Computed values

bulk InP (F-43m) in which C substitutes for 6.25% of the P (N_C = 1.2×10²¹ cm⁻³), periodic impurity array (q = 0), undoped r2SCAN+rVV10 latt. params., w/o SOC / DFT-r2SCAN (remark: not checked against measurements) / free-hole-to-acceptor ratio p/NA 1
crystalline silicon (Fd-3m) with 7.7×10²⁰ cm⁻³ of boron impurities occupying 1.56% of the lattice sites, periodic dopants in charge state q = 0, undoped lattice parameters from r2SCAN, w/o SOC / DFT-r2SCAN (remark: not checked against measurements) / free-hole-to-acceptor ratio p/NA 1
crystalline germanium (Fd-3m) with 2.0×10²⁰ cm⁻³ of aluminum impurities occupying 0.463% of the lattice sites, periodic charge-neutral doping, pristine r2SCAN lattice constants, SOC not included, using the L-valley conduction band edge / LAK on r2SCAN geometries (remark: not checked against measurements) / free-hole-to-acceptor ratio p/NA 1
crystalline silicon (Fd-3m) with 9.2×10²⁰ cm⁻³ of gallium impurities occupying 1.85% of the lattice sites, periodic dopants in charge state q = 0, undoped lattice parameters from r2SCAN, w/o SOC / TASK on r2SCAN geometries (remark: not checked against measurements) / free-hole-to-acceptor ratio p/NA 1